According to r²SCAN, Y3Mg2Au3 (space group P63/mcm) has a mean Bader charge (Y) of 1.61 e, a mean Bader charge (Mg) of 1.47 e and a mean Bader charge (Au) of -2.59 e. According to r²SCAN+rVV10, La2NiBeI (space group P-6m2) has a mean Bader charge (La) of 1.27 e, a mean Bader charge (Ni) of -2.22 e, a mean Bader charge (Be) of 0.51 e and a mean Bader charge (I) of -0.83 e. According to r²SCAN, tetragonal CuNiV2 (space group P4/mmm, tetragonal) has a mean Bader charge (V) of 0.75 e, a mean Bader charge (Ni) of -0.82 e and a mean Bader charge (Cu) of -0.69 e. According to r²SCAN+rVV10, triclinic C12H12N2O8U (space group P-1, triclinic) has a mean Bader charge (N) of -1.32 e, a mean Bader charge (H) of 0.28 e, a mean Bader charge (U) of 3.09 e, a mean Bader charge (C) of 0.46 e and a mean Bader charge (O) of -1.16 e. According to r²SCAN+rVV10, C14H13N5O5 (space group P-1) has a mean Bader charge (C) of 0.49 e, a mean Bader charge (H) of 0.13 e, a mean Bader charge (O) of -0.92 e and a mean Bader charge (N) of -0.79 e. At the r²SCAN+rVV10 level, orthorhombic SnAg2RaS4 (space group I222, orthorhombic) shows a mean Bader charge (Ag) of 0.37 e, a mean Bader charge (Ra) of 1.57 e, a mean Bader charge (Sn) of 1.59 e and a mean Bader charge (S) of -0.97 e. According to r²SCAN, tetragonal AlInScY (space group P4mm, tetragonal) has a mean Bader charge (Y) of 1.33 e, a mean Bader charge (Sc) of 1.32 e, a mean Bader charge (In) of -1.30 e and a mean Bader charge (Al) of -1.35 e. According to r²SCAN, hexagonal Hf3GeN2 (space group P6_3/mmc, hexagonal) has a mean Bader charge (Hf) of 1.71 e, a mean Bader charge (Ge) of -1.16 e and a mean Bader charge (N) of -1.98 e.